With r2SCAN+rVV10, we obtain for BaAlGe [P-6m2, no. 187] a volume per atom of 28 Å^3/atom.
With GGA-PBEsol, we obtain for KNaSn2O3 [P1] a volume per atom of 20 Å^3/atom.